methyl-terminated amorphous SiO₂ with residual OH (2.8 Si-CH₃ and 1.4 OH per nm²), a model of SiOCH, reaction O-H* + SiCl4 → O-SiCl3* + HCl, in-plane cell area 1.45 nm² | optB88-vdW//r2SCAN+rVV10 (remark: not checked against measurements; one patch of a glass that a learned potential made; the slab may have a lower form) | ΔE, separated reactants → adsorbed products: -0.92 eV | ΔE_rxn (separated reactants → separated products): -0.60 eV | energy required to desorb the gaseous product: 0.32 eV